Computed values

1. monoclinic ordered Cs1.75Li0.25PtBr2Cl4 (Cm): HSEsol magnetization M 0.00 Bohr magnetons per atom
2. tetragonal Ac4Ti3O12 (I4/mmm): r2SCAN magnetization M 0.00 Bohr magnetons per atom